Computed values

Boltzmann equation in PET-MAD, on a structure that the potential relaxed and DFT didn't predicts that SrMgPt₂O₆ (space group #162) (temperature: 300) has a κC/(κP + κC) at 300 K (phonon BTE, ML potential) of 2.70 %, a four-phonon scattering rate normalized to the total rate for heat-carrying phonons at 300 K (BTE with MLP force constants) of 7.2 %, a phonon mean-free-path at a normalised accumulated thermal conductivity of 0.5 at 300 K (Peierls–Boltzmann equation, ML interatomic potential) of 25.1 nm, an a-axis lattice thermal conductivity at 300 K (BTE, machine-learned potential) of 12.25 W/mK, a lattice contribution to the thermal conductivity along b at 300 K (Boltzmann transport, ML interatomic potential) of 12.25 W/mK and a lattice thermal conductivity κL in the c direction at 300 K from the phonon BTE with a machine learning interatomic potential of 3.24 W/mK.
Boltzmann equation in PET-MAD, on a structure that the potential relaxed and DFT didn't gives Ag₄Al₃Si₃O₁₂Cl (space group #218) (temperature: 300) a κC/(κP + κC) at 300 K (phonon BTE, ML potential) of 35.44 %, a four-phonon scattering rate normalized to the total rate for heat-carrying phonons at 300 K (BTE with MLP force constants) of 13.5 %, a phonon mean-free-path at a normalised accumulated thermal conductivity of 0.5 at 300 K (Peierls–Boltzmann equation, ML interatomic potential) of 11.5 nm, an a-axis lattice thermal conductivity at 300 K (BTE, machine-learned potential) of 1.41 W/mK, a lattice contribution to the thermal conductivity along b at 300 K (Boltzmann transport, ML interatomic potential) of 1.41 W/mK and a lattice thermal conductivity κL in the c direction at 300 K from the phonon BTE with a machine learning interatomic potential of 1.41 W/mK.
Boltzmann equation in PET-MAD, on a structure that the potential relaxed and DFT didn't predicts that GaN (space group #216) (temperature: 300) has a κC/(κP + κC) at 300 K (phonon BTE, ML potential) of 1.00 %, a four-phonon scattering rate normalized to the total rate for heat-carrying phonons at 300 K (BTE with MLP force constants) of 7.0 %, a phonon mean-free-path at a normalised accumulated thermal conductivity of 0.5 at 300 K (Peierls–Boltzmann equation, ML interatomic potential) of 263.9 nm, an a-axis lattice thermal conductivity at 300 K (BTE, machine-learned potential) of 219.95 W/mK, a lattice contribution to the thermal conductivity along b at 300 K (Boltzmann transport, ML interatomic potential) of 219.95 W/mK and a lattice thermal conductivity κL in the c direction at 300 K from the phonon BTE with a machine learning interatomic potential of 219.95 W/mK. In experiments on GaN (P63mc), the thermal conductivity is 2 W/(cm K) (single crystal, 1e+18 carriers per cm³, in the basal plane, 298 K, n-type, laser flash) and the thermal conductivity is 2 W/(cm K) (single crystal, 1e+18 carriers per cm³, along c, 298 K, n-type, laser flash).
Boltzmann equation in PET-OMat, on a structure that the potential relaxed and DFT didn't predicts that Ag₄Ni₂Te₂O₉ (space group #1) (temperature: 300) has a κC/(κP + κC) at 300 K (phonon BTE, ML potential) of 15.14 %, a four-phonon scattering rate normalized to the total rate for heat-carrying phonons at 300 K (BTE with MLP force constants) of 12.9 %, a phonon mean-free-path at a normalised accumulated thermal conductivity of 0.5 at 300 K (Peierls–Boltzmann equation, ML interatomic potential) of 8.7 nm, an a-axis lattice thermal conductivity at 300 K (BTE, machine-learned potential) of 1.99 W/mK, a lattice contribution to the thermal conductivity along b at 300 K (Boltzmann transport, ML interatomic potential) of 2.05 W/mK and a lattice thermal conductivity κL in the c direction at 300 K from the phonon BTE with a machine learning interatomic potential of 0.73 W/mK.
Boltzmann equation in PET-MAD, on a structure that the potential relaxed and DFT didn't gives Y₃Sc₂Al₃O₁₂ (space group #230) (temperature: 300) a κC/(κP + κC) at 300 K (phonon BTE, ML potential) of 16.14 %, a four-phonon scattering rate normalized to the total rate for heat-carrying phonons at 300 K (BTE with MLP force constants) of 2.3 %, a phonon mean-free-path at a normalised accumulated thermal conductivity of 0.5 at 300 K (Peierls–Boltzmann equation, ML interatomic potential) of 79.3 nm, an a-axis lattice thermal conductivity at 300 K (BTE, machine-learned potential) of 6.84 W/mK, a lattice contribution to the thermal conductivity along b at 300 K (Boltzmann transport, ML interatomic potential) of 6.84 W/mK and a lattice thermal conductivity κL in the c direction at 300 K from the phonon BTE with a machine learning interatomic potential of 6.84 W/mK. In experiments on it, the thermal conductivity is 8.5 W/(m K) (garnet, 298 K, undoped).
Boltzmann equation in PET-MAD, on a structure that the potential relaxed and DFT didn't gives SnF₄ (space group #139) (temperature: 300) a κC/(κP + κC) at 300 K (phonon BTE, ML potential) of 5.16 %, a four-phonon scattering rate normalized to the total rate for heat-carrying phonons at 300 K (BTE with MLP force constants) of 15.0 %, a phonon mean-free-path at a normalised accumulated thermal conductivity of 0.5 at 300 K (Peierls–Boltzmann equation, ML interatomic potential) of 15.2 nm, an a-axis lattice thermal conductivity at 300 K (BTE, machine-learned potential) of 8.43 W/mK, a lattice contribution to the thermal conductivity along b at 300 K (Boltzmann transport, ML interatomic potential) of 8.43 W/mK and a lattice thermal conductivity κL in the c direction at 300 K from the phonon BTE with a machine learning interatomic potential of 1.40 W/mK.
Boltzmann equation in PET-MAD, on a structure that the potential relaxed and DFT didn't gives Mg2InTaO6 (space group R3) (temperature: 300) a κC/(κP + κC) at 300 K (phonon BTE, ML potential) of 3.59 %, a four-phonon scattering rate normalized to the total rate for heat-carrying phonons at 300 K (BTE with MLP force constants) of 3.3 %, a phonon mean-free-path at a normalised accumulated thermal conductivity of 0.5 at 300 K (Peierls–Boltzmann equation, ML interatomic potential) of 53.0 nm, an a-axis lattice thermal conductivity at 300 K (BTE, machine-learned potential) of 8.26 W/mK, a lattice contribution to the thermal conductivity along b at 300 K (Boltzmann transport, ML interatomic potential) of 8.26 W/mK and a lattice thermal conductivity κL in the c direction at 300 K from the phonon BTE with a machine learning interatomic potential of 9.67 W/mK.
Boltzmann equation in PET-MAD, on a structure that the potential relaxed and DFT didn't predicts that LiZn₂GaO₄ (space group #82) (temperature: 300) has a κC/(κP + κC) at 300 K (phonon BTE, ML potential) of 0.79 %, a four-phonon scattering rate normalized to the total rate for heat-carrying phonons at 300 K (BTE with MLP force constants) of 5.7 %, a phonon mean-free-path at a normalised accumulated thermal conductivity of 0.5 at 300 K (Peierls–Boltzmann equation, ML interatomic potential) of 90.3 nm, an a-axis lattice thermal conductivity at 300 K (BTE, machine-learned potential) of 20.99 W/mK, a lattice contribution to the thermal conductivity along b at 300 K (Boltzmann transport, ML interatomic potential) of 20.99 W/mK and a lattice thermal conductivity κL in the c direction at 300 K from the phonon BTE with a machine learning interatomic potential of 19.46 W/mK.